DFT results

At the PBEsol ΔSCF on r²SCAN+rVV10 geometries level, a surface O atom (bonded to 2 Hf, and to Ga of the adsorbate; level with the adsorbate-free surface's top heavy atom) beside the adsorbed product of the step GaEt3 → GaEt2* + Et* on bare m-HfO2(-111) surface (adsorbed at a surface density of 0.76 × 10¹⁴ per cm²) (remark: its lab check passed, but had no case like this; the product may have lower forms) shows a core-level O 1s binding energy (from the vacuum level of the adsorbate-free surface, calibrated to one measured line) of 535.03 eV and a core-level O 1s binding-energy shift (relative to the substrate's own line) of -0.62 eV.

According to HSE06 hybrid DFT, Pb on Zn's site in zinc-blende ZnS [F-43m] (net spin 1 μB at charge +1 and 0 μB at charge 0) (remark: such energies were too low in their lab check) has a vertical emission energy if radiative (electron capture at charge +1) of 1.78 eV, a vertical photoionization energy (electron release from charge 0) of 2.65 eV, a vertical emission energy if radiative (hole capture at charge 0) of 0.73 eV and a vertical photoionization energy (hole release from charge +1) of 1.60 eV.

According to optB86b-vdW, a bilayer of GaSe-type Ga2SSe (S-Ga-Ga-Se from the bottom) on GaS in AbbA BaaB stacking (stacking listed bottom to top, anions in uppercase, layers strained to a common in-plane lattice constant) (remark: not checked against measurements; sensitive to the choice of valence shells) has an interlayer spacing between the facing atomic planes of 3.145 Å.

According to transition-state theory on RPBE//r²SCAN+rVV10, the reaction Ge2H6(g) → Ge2H5* + H* (dissociative adsorption) at the two atoms of the upper terrace's last dimer (bare Si and bare Si) on otherwise hydrogen-covered silicon (001)-(2×1) surface with SB steps in the rebonded configuration (4.73 nm² slab cell) (remark: r2SCAN+rVV10 missed its lab check on barriers) has a log10 of the rate of crossing the barrier in s⁻¹ (from the gas at 1 Torr, per free site, 400 °C) of -1.1, a log10 of the rate of crossing the barrier in s⁻¹ (from the gas at 1 Torr, per free site, 600 °C) of -0.5, a log10 of the rate of crossing the barrier in s⁻¹ (from the gas at 1 Torr, per free site, 800 °C) of -0.1 and a log10 of the rate of crossing the barrier in s⁻¹ (from the gas at 1 Torr, per free site, 1000 °C) of 0.2.

According to RPBE, Pb at the Σ3 (112)[1-10] symmetric tilt grain boundary in bcc Mo (one solute atom per 0.73 nm²) (remark: the same calculation in r2SCAN missed its lab check) has a segregation energy from a substitutional site in bulk Mo (negative if bound) (most stable site) of -0.38 eV.

At the PBEsol ΔSCF on r²SCAN+rVV10 geometries level, a C atom (in C5H7O2; bonded to H and 2 C) of reacted acetylacetone (enol) (split into C5H7O2 (on Sn) and H (on O)) on clean rutile SnO2(110) surface (adsorbed at a surface density of 0.78 × 10¹⁴ per cm²) (remark: its lab check passed, but had no case like this; other products may be lower) shows a core-level C 1s binding energy (from the vacuum level of the adsorbate-free surface, calibrated to one measured line) of 290.12 eV.

At the r2SCAN meta-GGA level, a gallium vacancy neighboring substitutional tin on the gallium site in zinc-blende AsGa [#216] (ground-state structure at each charge state q) shows a lowest principal value of the elastic dipole (positive if it expands the crystal) (charge -2, Fermi level at the valence band top) of -2.8 eV, a middle principal value of the elastic dipole (positive if it expands the crystal) (charge -2, Fermi level at the valence band top) of -2.1 eV and a highest principal value of the elastic dipole (positive if it expands the crystal) (charge -2, Fermi level at the valence band top) of -1.6 eV.

At the PBEsol ΔSCF on HSE06 geometries level, an O atom (bonded to 2 Zr at 1.90 to 2.00 Å with an angle of 120°; 2.4 Å from the defect's centre; 0.2 Å into the amorphous SiO2 from the interface) at interstitial H (charge -1; 2.5 Å into the amorphous SiO2 from the interface) in a stack of a-ZrO2/a-SiO2 stack (remark: atoms' shifts narrowly missed their lab check; one small model of the interface; includes this model's interface dipole) shows a core-level O 1s binding-energy shift (relative to the mean line inside the amorphous ZrO2 without the defect) of -0.96 eV, an initial-state part of the O 1s shift (relative to the mean line inside the amorphous ZrO2 without the defect) of -1.04 eV and a final-state (screening) part of the O 1s shift (relative to the mean line inside the amorphous ZrO2 without the defect) of 0.08 eV.